When Cr at the Mn position (Cr_Mn) in orthorhombic MnAl6 (1 in every 4 substituted) is calculated with HISS, the density of states within about 0.4 eV of the Fermi level is 0.203 states/eV per atom.
We ran rev-vdW-DF2 on a free-standing 2D crystal of InGa3Se3S in Pm (2 layers thick) and found that its electron effective mass is 0.16 m_e.